Simulation summary

Q: What does r²SCAN+rVV10 give for GeH4 adsorbed on bare monoclinic ZrO2(-111) (coverage 0.75 per nm², intact)?
A: The shortest bond from adsorbate H to surface Zr is 2.49 Å and the largest change in Ge-H bond length on adsorption is 0.015 Å.